Computed values

According to DFT-r2SCAN, FrAgCu$_{2}$Se$_{2}$ in C2/m has an E$_{f}$ of -0.5 eV/atom.